Simulation summary

When Sc$_5$Pd$_2$Al$_4$ (space group #55) is calculated with r²SCAN, the electrons per atom (filled shells, Sc 3d) is 1.8, the band centre from the Fermi level (filled shells, Sc 3d) is -1.95 eV, the electrons per atom (filled shells, Pd 4d) is 9.2, the band centre from the Fermi level (filled shells, Pd 4d) is -4.01 eV, the electrons per atom (filled shells, Al 3p) is 2.5 and the band centre from the Fermi level (filled shells, Al 3p) is -2.40 eV.